Simulation summary

| crystal | symmetry | theory | remark | ΔE_mix vs. Fm-3m Cs2SrMnBr6 and Fm-3m Cs2SrMnI6 [meV per atom] |
|---|---|---|---|---|
| Cs2SrMnI2Br4 | I4/mmm | HSEsol | doubtful: the cell and its end members may not have kept one structure | 5.115 |